formula  space group  case  theory  remark  result
7 at.% F-doped silica glass (SiOF) modeled as Si36F8O68  -  reaction Si-O + H2S → Si-SH + H-O of one molecule with one Si-O bond, TS structure for a 1.61 Å scissile bond chosen as representative, where the attacked silicon has 4 O ligands and the leaving oxygen binds 2 Si at 168° to the bond  r²SCAN+rVV10  the glass is a bond-switching model  net charge on the attacked Si by Bader partitioning 3.16 e; q_Bader(leaving O) -1.52 e; Bader charge of the molecule-derived S -0.59 e; net Bader charge on the transferring H 0.64 e
m-HfO2  -  Pd incorporated on the Hf sublattice (Pd_Hf), charge +2, spin 1, about C1 symmetry, nucleus: O with 3 Hf at 2.03 to 2.19 Å, 2.7 Å from the atom with the most spin  DD-PBE0 on HSE06 geometries  -  isotropic ¹⁷O hyperfine constant A_iso -6.00 MHz; ¹⁷O dipolar hyperfine coupling T (A∥ = a_iso + 2T) -5.89 MHz; eQV_zz/h at the ¹⁷O nucleus -1.60 MHz; integrated spin magnetization in the atom's Voronoi volume 0.071 electrons
monoclinic ZrO2  P21/c  Sc on Zr's site next to Ta on Zr's site, charge -1, spin 1/2, about C1 symmetry, nucleus: O with 1 Zr at 2.02 Å, 1 Ta at 2.03 Å and 1 Sc at 2.17 Å, 2.03 Å from the atom with the most spin  DFT-HSE06  -  spin-up minus spin-down p occupation in the atom's PAW sphere -0.001 electrons
amorphous Ga-Zn-O with Ga:Zn = 5:1  -  Zn atom (bonded to 5 O; 3.23 Å from the defect) at interstitial H (charge +1; as a hydroxyl; nearest metals Ga at 2.4 Å, Zn at 2.6 Å, Ga at 2.6 Å, Zn at 3.1 Å and Ga at 3.1 Å)  LAK on r²SCAN geometries  such values missed their lab check; a learned potential made the glass; includes a lasting rearrangement of the glass  C_Q (e²qQ/h) of ⁶⁷Zn -16.4 MHz
O(2×1)/Mo(110) with threefold-hollow adsorption at θ_O = 0.5  -  C atom (in C3H7O; bonded to H, O and 2 C) of reacted Ti(OiPr)4 (split into C9H21O3Ti (on Mo and O) and C3H7O (on Mo)), θ = 0.55 nm⁻²  r²SCAN on r²SCAN+rVV10 geometries  other products may be lower  ground-state Bader charge of C 0.42 e; final-state Bader charge of C, including the core-hole charge -0.65 e; adsorbate Bader electron gain in the core-hole state (overstates charge transfer) 0.46
clean GaAs(110) surface  -  O atom (bonded to C, and to Ga of the surface) of intact adsorbed hexafluoroacetylacetone (enol), θ = 0.74 nm⁻²  PBEsol ΔSCF on r²SCAN+rVV10 geometries  not checked against measurements  shift in O 1s binding energy from O bonded to C in gaseous Hhfac -2.73 eV
gaseous SiBr  -  name: bromosilylidyne radical  binary-encounter-Bethe (BEB) theory on G0W0 levels//ωB97X-D3(BJ)  not checked against measurements  peak position of the electron-impact ionization cross section 54 eV
clean β-Si3N4(0001) surface  -  B atom (in B2H5; bonded to 3 H and B, and to N of the surface; B-B 1.85 Å, B-surface N 1.59 Å) of reacted B2H6 (split into B2H5 (on N and Si) and H (on Si)), θ = 0.67 nm⁻²  r²SCAN+rVV10  the surface is metastable, as it has a lower form; other products may be lower  minimum B–H bond length 1.18 angstrom; longest B–H bond length 1.36 angstrom; Δz above the uppermost heavy atom of the adsorbate-free surface 1.1 angstrom
C  Fd-3m  Al on C's site next to B on C's site, charge -1, C3v symmetry, atom: the defect's B, with 3 C and 1 Al as neighbours  PBEsol at r²SCAN's lattice  -  highest local vibrational mode (LVM) frequency with only this atom allowed to move 1028 cm⁻¹
the reaction WF6(g) + B2H6(g) → W(s) + 2 BF3(g) + 3 H2(g)  -  -  ωB97M-V with measured sublimation enthalpies  this method missed its lab check  298 K reaction enthalpy -4.98 eV
zinc-blende ZnS  F-43m  Ag incorporated on the Zn sublattice (Ag_Zn), net spin moment: 2 μB for charge +1, 1 μB for charge 0  HISS  such values missed their lab check  ħω_eff, charge state q = +1, along the +1/0 configuration coordinate 15 meV; relaxation energy in charge state 0, from the equilibrium geometry of charge state +1 0.26 eV; dimensionless Huang–Rhys coupling constant S for the defect relaxing in charge state 0 from its charge +1 geometry 12; ħω_eff, charge state q = 0, along the +1/0 configuration coordinate 18 meV; FWHM at 0 K of the luminescence from electron capture by a centre of charge +1 0.20 eV
4H-SiC  P6_3mc  H interstitial neighboring vanadium incorporated on the Si sublattice, 4H polytype, charge -2, spin 1, on the quasi-cubic site of Si, about Cs symmetry, nucleus: Si with 4 C at 1.83 to 1.90 Å, 3.16 Å from the atom with the most spin, mean of 3 alike  DD-PBE0 on HSE06 geometries  -  integrated spin magnetization in the atom's Voronoi volume 0.009 electrons
the reaction CHNH2* → CNH2* + H* on Pt(111)  -  -  optB88-vdW//rev-vdW-DF2  the same calculation in rev-vdW-DF2 missed its lab check  E_a from the adsorbed reactant 0.77 eV
amorphous phase of Co65Ti35  -  quenched from the melt, FM start, no thermal vibrations  r²SCAN + Kubo-Greenwood on PBEsol geometries  the same calculation in PBEsol missed its lab check on glasses; some moments ended antiparallel, which may not be the lowest order; this functional tends to overestimate metals' moments; a learned potential made the glass  channel-resolved ρ_0, spin parallel to the initial moments 330 micro-ohm cm; ρ_0↓ with ↓ antiparallel to the starting moments 350 micro-ohm cm
tetragonal SrTiO3  I4/mcm  Au on Ti's site, net spin 1 μB at charge 0 and 0 μB at charge -1  DD-r²SCAN  one charge is never the lowest (negative U); depends on the cell's size; may include a distortion of the host itself  configuration-coordinate difference ΔQ between the q = 0 and q = -1 equilibrium geometries 4.43 amu^½ Å; max. atomic displacement, 0/-1 0.41 angstrom
gas-phase ion-pair formation e⁻ + YCl2(NHtBu) → YCl(NHtBu)⁺ (rearranged) + Cl⁻ + e⁻  -  -  CCSD(T)//ωB97X-D3(BJ)  not checked against measurements  thermochemical threshold at 0 K 7.43 eV
one Mn atom on free-standing pristine monolayer 1H-WSe2, at 4% biaxial tension  -  where the adatom comes to rest  r²SCAN+rVV10  -  electrons lost by Mn according to Bader charge analysis 0.71 e; shortest Mn-Se distance 2.65 angstrom; shortest Mn-W distance 3.25 angstrom
fluorinated (0001)-oriented alpha-phase Al2O3, fluorine areal density 15.3×10¹⁴ cm⁻²  -  ligand transfer F* + In(CH3)3 → CH3* + InF(CH3)2, which hands CH3 to a top Al atom (originally bonded to 3 O and 3 F), cell area 1.37 nm²  transition-state theory on ωB97M-V//r²SCAN+rVV10  r2SCAN+rVV10 missed its lab check on barriers; the products lie above the transition state  log10 of the rate constant (s⁻¹) from the adsorbed state at 150 °C -3.8; log10 of the rate constant (s⁻¹) from the adsorbed state at 250 °C -0.7; log10 of the rate constant (s⁻¹) from the adsorbed state at 350 °C 1.4
isolated Pd(ads) at step B (triangular microfacet) of Al(111)  -  -  r²SCAN+rVV10  the adatom is metastable, as it's lower once it enters or rearranges the surface  nearest-neighbor Al distance at the step foot 2.37 angstrom; size of the Hirshfeld local spin moment at the step foot 0.00 Bohr magnetons
adsorbed palladium cluster of 3 atoms on clean TaC(100)  -  most stable configuration found, no reaction with the surface  r²SCAN+rVV10  this method missed its lab check; this method wrongly makes the bulk metal magnetic  energy per atom relative to the bulk metal 0.43 eV
hexagonal Al3Ir  P6_3/mmc  freestanding 1.93-nm-thick (0001)-oriented thin film, 15 atomic layers thick, Al outermost and Al/Ir second on each side, 1.32 Å apart before relaxation, current in the [1-100] direction at 300 K  DFT-r2SCAN  not checked against measurements; magnetic here, unlike the bulk, perhaps spuriously  ballistic conductance per unit width G/W 7.70 G₀/nm; specific ballistic conductance G_b/A 0.308 ×10¹⁵ S/m²; ballistic conductance per area normalized to the bulk value 1.32; ratio of electrical conductivity to that of the bulk for a common constant relaxation time 1.54; majority-spin fraction of the ballistic conductance 64 %
reaction N2H4* → 2 NH2* on Ir(211) precovered with 1.6 (MeCp) per nm²  -  A = 1.82 nm²  harmonic transition-state theory on optB88-vdW//rev-vdW-DF2  the same calculation in rev-vdW-DF2 missed its lab check on clean surfaces' barriers; any barrier to entering the layer is left out  log₁₀ of the reaction probability per gas-surface collision at 300 °C, without blocking by the layer 0.0
gas-phase oxidative addition Pt(CH3)2(cod) + HF → PtH(CH3)2(cod)F  -  cod: 1,5-cyclooctadiene  transition-state theory with Eckart tunneling on ωB97M-V//ωB97X-D3(BJ)  this method missed its lab check on rates; a far lower saddle may exist; may be far slower at low pressure  log10 P_rxn (per collision, T = 100 °C, high-pressure limit) -27.6; log10 P_rxn (per collision, T = 200 °C, high-pressure limit) -22.6; log10 P_rxn (per collision, T = 300 °C, high-pressure limit) -19.2; log10 P_rxn (per collision, T = 400 °C, high-pressure limit) -16.8
otherwise clean InP(110)  -  reaction CH3* + H* → CH4(g) (recombinative desorption) at two bonded surface atoms (In-CH3 and P-H), 1.47 nm² cell  RPBE//r²SCAN+rVV10  not checked against measurements  energy of reaction to the separated products -0.51 eV; reaction energy, final state = products on the surface before desorption -0.39 eV; energy of desorption of the gaseous product -0.13 eV
amorphous In-Ga oxide (In:Ga = 1:2)  -  O atom (bonded to 3 Ga; 2.68 Å from the defect) at an O vacancy (charge 0; the missing O was bonded to 1 In and 2 Ga; nearest metals In at 1.6 Å, Ga at 1.7 Å, Ga at 2.4 Å, Ga at 3.2 Å and Ga at 3.7 Å)  DFT-r2SCAN  such values missed their lab check; a learned potential made the glass  ¹⁷O NMR quadrupolar coupling parameter C_Q 4.44 MHz; electric-field-gradient (EFG) asymmetry η 0.38
thermal ALD of Rh on Rh(100) from RhCp(CO)2, then H2  -  doses: 10 Pa for 2 s then 100 Pa for 10 s, with 5 s purges  a mean-field microkinetic model on RPBE//rev-vdW-DF2 (worse than guessing on published processes)  this model missed its lab check; the precursor already loosens a ligand as it lands; the model has no sink for the precursor's carbon, so any that stays limits growth; no sign that the precursor is stable  ALD window upper limit (scan range 50–400 °C) 50 °C
H–Ge(111) (one H on each surface Ge)  -  ordered monolayer of the alkyne C14H26 (Ge-H* + R-C≡CH → Ge-CH=CHR*, R = dodecyl), 4.81 molecules/nm², 2 per cell  rev-vdW-DF2  -  number of tail bonds in the gauche conformation 0 per cell; number of adsorbate–surface bonds averaged over the molecules 1 per molecule; average adsorbate–substrate bond length d(C–Ge) 1.96 angstrom
H3O⁺-assisted cleavage of the Si–N bond of Si(NHSiH3)(OH)2-NHSiH3 (a Si3N4 model cluster) by HF in water  -  with 3 extra water molecules treated explicitly, 1 mol L⁻¹ preassembled etchant, via an associative pathway  r²SCAN-D4/SMD//B3LYP-D4  this method missed its lab check  ΔG of the second intermediate vs. separated reactants (adduct, 25 °C) -19.6 kJ mol⁻¹; TS2 free energy referenced to the free reactants (H-transfer step, T = 25 °C) -15.7 kJ mol⁻¹; ΔG(INT3, adduct) vs. separated reactants at 25 °C -42.0 kJ mol⁻¹
B out-diffusion at the Nb(110) surface  -  1.6 B/nm², most stable site at 2.15–4.3 Å depth → most stable site at depth ≤ 2.15 Å  r²SCAN+rVV10 on rescaled rev-vdW-DF2 geometries  not checked against measurements  overall energy barrier without zero-point correction 1.18 eV
α-cristobalite SiO2(101) slab bearing 4.9 single silanols (≡Si-OH) per square nanometer of surface  -  band of the antisymmetric deformation of CH3 bonded to Si (6 modes per cell) at the reacting site before the step O-SiMe3* + AlMe3 → O-AlMe2* + SiMe4 (earlier: SiMe3(NMe2) binds at O-H and loses NMe2 as HNMe2), simulation cell of 1.6 nm²  rev-vdW-DF2  not checked against measurements  infrared intensity per cell for polarization perpendicular to the surface 9.1 km/mol
pre-reactive complex for gas-phase ligand exchange between Si(OCH3)4 and Zn(C2H5)2 to form Si(CH2CH3)(OCH3)3 and Zn(C2H5)(CH3O)  -  multiplicity: singlet  ωB97X-D3(BJ)  -  entropy relative to the separated reactants at 298 K and 1 bar -172.0 J/(mol K); net charge of the first reactant fragment from Hirshfeld population analysis 0.12 e
Hf0.5Zr0.5O2 (polar orthorhombic Pca2₁) doped with Ba on 6.25% of the cation sublattice and charge-balanced by vacancies on 3.12% of O sites  -  (111)-oriented film at -2% epitaxial strain, biaxial, one Hf15Zr15Ba2O62 special quasirandom structure, uniform switching through the Pbcm phase, oxygen ions passing through the cation planes  DFT (LDA)  the same calculation in r2SCAN+rVV10 missed its lab check; real films switch at far lower fields  intrinsic coercive field from max. dE/dP along the path, forward switching 15.9 MV/cm; theoretical intrinsic coercivity from the steepest slope of the polarization-reversal path, backward 17.7 MV/cm